Task: estimate the PBEsol result for AgAlSTe [I212121].
Answer: a-axis lattice constant 5.827 Å, length of lattice vector b 6.131 Å, unit-cell parameter c 11.16 Å, ρ_calc 4.908 g/cm³ and mean nearest-neighbour distance 2.435 Å

Q: What does PBEsol give for In6TaVO8 [Pmm2] (-0.8% biaxial strain in the (001) plane)?
A: The calculated electronic band gap is 1.0 eV.

Q: What does r2SCAN give for CdSiN2 [I-42d] (-2.4% biaxial strain in the (001) plane)?
A: The harmonic mean of the directional hole effective masses is 1.026 m₀, the strain energy is 10.06 meV atom⁻¹ and the mean in-plane stress σ∥ (positive = tensile) is -5.723 GPa.

Task: estimate the HSE06 result for Li2HgSiSSe3 [P1] (P1 order with 50% unlike pairs).
Answer: calculated electronic band gap 2.1 eV

Task: estimate the MACE-MPA-0 (machine-learned potential) result for Ag4Mg5Al [P4/mmm].
Answer: softest optical mode frequency at q = 0 (negative if unstable) 47.81 cm-1

Q: What does HSE06 give for LiAgAl2Sn2Se8 [Imm2] (+1.5% uniaxial strain along [001], other dimensions held)?
A: The strong-absorption edge at α = 10 × 10⁴ cm⁻¹ is 2.765 eV, the R at 589 nm is 24.13 %, the refractive index at 589 nm is 2.872, the imaginary part of the refractive index at 589 nm is 0.387, the refractive index at 193 nm is 2.217 and the imaginary part of the refractive index at 193 nm is 2.357.

Q: What does r2SCAN+D3(BJ) give for SnMo3S2Se6 [P3m1]?
A: The electronic DOS in a window of about ±0.4 eV centered on the Fermi energy is 0.177 states/eV per atom.

Task: estimate the r2SCAN result for La2AlO2 [I4/mmm].
Answer: cell volume per atom 23 Å³ per atom

Task: estimate the LDA result for Hf2Si (dihafnium silicide) [P-62m].
Answer: electronic DOS in a window of about ±0.2 eV centered on the Fermi energy 0.486 states/eV per atom and ΔE (vs. I4/mcm phase) 76.35 meV atom⁻¹

Task: estimate the LAK result for Nb2WSiGe5 [C2] (remark: doubtful: it includes the strain energy of another functional's geometry).
Answer: ΔHf -0.1 eV atom⁻¹

Q: What does r2SCAN give for Ti6RhCu [I4/mmm]?
A: The ΔHf is -0.3 eV atom⁻¹.

Task: estimate the r2SCAN result for Zn5NiSe8 [F-43m].
Answer: ρ_calc 5.803 g/cm³, mean nearest-neighbour distance 2.405 Å, a-axis lattice constant 10.52 Å and average first-shell bond length around the Zn site 2.563 Å

Q: What does DD-RSH-CAM give for C28H16N2 [C2/c]?
A: The calculated electronic band gap is 3.2 eV.

Task: estimate the GLLB-SC result for C12H14Cl4N4O2Pt [P-1].
Answer: me* 4.04 m₀

Task: estimate the r2SCAN result for In2Al5P7 [R3m].
Answer: harmonic mean of the directional hole effective masses 0.389 m₀

Q: What does PBEsol give for Ni2PdCuSn4 [P-3m1]?
A: The elastic stiffness coefficient c33 is 177.4 GPa, the elastic stiffness coefficient c44 is 74.76 GPa, the Poisson's ratio (Voigt–Reuss–Hill average) is 0.326, the longitudinal sound speed in the polycrystalline material is 4.507 km s⁻¹, the speed of sound (shear waves, polycrystal) is 2.291 km s⁻¹ and the elastic-constant Debye temperature TD is 292.6 K.

Task: estimate the HSE06 result for Zr5Ru4In [P4/mmm] (-1.2% uniaxial strain along [100]) (remark: doubtful).
Answer: electronic DOS in a window of about ±0.2 eV centered on the Fermi energy 0.272 states/eV per atom

Task: estimate the rVV10 result for CHN [I4mm].
Answer: cell volume per atom 13 Å³ per atom

Q: What does PBEsol give for Ag5Cu2Au [Amm2]?
A: The electronic DOS in a window of about ±0.4 eV centered on the Fermi energy is 0.274 states/eV per atom and the total-energy difference E − E(ordered Pmm2) is 20.08 meV atom⁻¹.

Q: What does MS-PBEl give for 1T-VTe2 [P-3m1] (spins alternating (10-11) planes) (remark: doubtful: it includes the strain energy of another functional's geometry)?
A: The energy relative to the solution obtained from ferromagnetic initial spins is -35.41 meV per V atom.

Q: What does WC give for Sb2AlNAs2 [P-3m1]?
A: The electronic DOS in a window of about ±0.2 eV centered on the Fermi energy is 0.261 states/eV per atom.

Q: What does v2-sregTM give for SmFe2C2 [I4/mmm] (+3% biaxial strain in the (100) plane, other dimensions held)?
A: The magnetization M is 1.1 μB per atom.

Task: estimate the PBEsol result for Pb3CdBi [P21/m] (on the lattice of In3CdBi).
Answer: elastic-constant Debye temperature TD 126.8 K

Task: estimate the optPBE-vdW result for ZrCoSi [Pnma] (+1.2% biaxial strain in the (010) plane).
Answer: calculated electronic band gap 0.0 eV

Task: estimate the PBEsol result for BaSr3Pd [I4mm].
Answer: ΔHf -0.3 eV atom⁻¹

Q: What does r2SCAN give for AgCd2AlS4 [I-42m]?
A: The elastic stiffness coefficient c13 is 57.50 GPa, the elastic stiffness coefficient c33 is 75.78 GPa, the elastic stiffness coefficient c44 is 26.49 GPa, the Poisson's ratio (Voigt–Reuss–Hill average) is 0.367, the longitudinal sound speed in the polycrystalline material is 4.549 km s⁻¹ and the speed of sound (shear waves, polycrystal) is 2.084 km s⁻¹.

Task: estimate the HSE06 result for MgHg5Te6 [P3m1] (+0.5% uniaxial strain along [11-20]).
Answer: calculated Eg (direct) 0.234 eV

Q: What does LDA give for ZrNbC [P-3m1] (at 5 GPa)?
A: The electronic DOS in a window of about ±0.4 eV centered on the Fermi energy is 0.742 states/eV per atom.

Task: estimate the DSH result for zinc blende magnesium selenide [F-43m] (-3% biaxial strain in the (001) plane).
Answer: calculated Eg (direct) 4.509 eV and median of the energy distribution of optical transitions 8.199 eV
Experiment gives unstrained MgSe (zinc blende, F-43m) a band gap of 4.05 eV (300 K).

Q: What does PBEsol give for Co2NiCu3Sn2 [Pm] (+0.5% uniaxial strain along [001])?
A: The magnetization M is 0.2 μB per atom.

Q: What does r2SCAN give for alpha-SrSiO3 [C2/c]?
A: The smallest first-neighbour distance of silicon is 1.593 Å and the d_max from Si to its first coordination shell is 1.673 Å.

Task: estimate the GLLB-SC result for a 2D form of ScGeBiTe4 (+1% biaxial strain in its plane).
Answer: harmonic mean of the directional hole effective masses 0.549 m₀